Calculated properties

We ran phonons alone in r2SCAN, at 300 K on Sc₂SnC MAX phase and found that its mean free path of electrons at 300 K in r2SCAN is 5.6 nm.